{"formula": "one O2 molecule on free-standing monolayer h-BN with a four-atom hole (one N and its three neighbours) whose 6 rim atoms each carry one H", "case": "in its physisorption well", "xc": "r2SCAN+rVV10", "O–O bond length of the molecule [Å]": 1.223, "largest sheet-atom displacement [Å]": 0.03, "total spin moment Ms [Bohr magnetons]": 2}